MgGeZn2SO3 [Pmm2]
functional: HSE06
average bond length from S to its 4 closest atoms: 2.348 Å

CaSc2Au3 [P4/mmm]
functional: r2SCAN
calculated density: 9.661 g cm⁻³
mean nearest-neighbour (NN) spacing: 2.922 Å
lattice constant a: 3.438 Å
cell length c: 10.48 Å
average distance from the Au site to the atoms in its nearest-neighbour shell: 3.148 Å

SrAg2GaGe [I4mm]
functional: LDA+U
calculated energy gap: 0.00 eV

TaVGe [#129]
functional: PBEsol
density of states N(E) averaged over approximately E_F ± 0.2 eV: 0.580 states/eV per atom
directionally averaged bare plasma frequency: 3.988 eV
Drude plasma frequency for light polarized in the basal plane: 4.022 eV
free-carrier plasma energy in the c direction: 3.919 eV
(ρλ)_avg over directions: 13.24 10⁻¹⁶ Ω m²
(ρλ)_ab: 12.98 10⁻¹⁶ Ω m²